| compound | space group | functional | result |
|---|---|---|---|
| Ag2MoO5 | C2/c | r2SCAN meta-GGA | average Bader volume of Ag 17.4 Å³; average Bader volume of Mo 11.2 Å³; average Bader volume of O 15.4 Å³ |
| La5S6 | C2/m, No. 12 | r2SCAN+rVV10 | average Bader volume of La 22.2 Å³; average Bader volume of S 31.5 Å³ |
| inverse spinel TiMg2O4 | Imma, No. 74 | r2SCAN meta-GGA | average Bader volume of Mg 4.9 Å³; average Bader volume of Ti 6.8 Å³; average Bader volume of O 14.6 Å³ |
| Cs2Pa2PuTe6 | C2/m | r2SCAN+rVV10 | average Bader volume of Cs 40.9 Å³; average Bader volume of Pa 23.9 Å³; average Bader volume of Pu 24.4 Å³; average Bader volume of Te 49.6 Å³ |
| U2Pt2In | P4/mbm | r2SCAN meta-GGA | average Bader volume of U 20.6 Å³; average Bader volume of Pt 24.0 Å³; average Bader volume of In 23.9 Å³ |
| SnBi4Se7 | P-3m1, No. 164 | r2SCAN+rVV10 | average Bader volume of Bi 24.4 Å³; average Bader volume of Sn 23.0 Å³; average Bader volume of Se 32.0 Å³ |
| PtCo4Sc5 | P4/mmm, No. 123 | r2SCAN meta-GGA | average Bader volume of Sc 10.6 Å³; average Bader volume of Co 20.5 Å³; average Bader volume of Pt 24.5 Å³ |
| TiRhPtAl | I-4m2 | r2SCAN meta-GGA | average Bader volume of Ti 9.1 Å³; average Bader volume of Rh 19.4 Å³; average Bader volume of Pt 22.9 Å³; average Bader volume of Al 6.4 Å³ |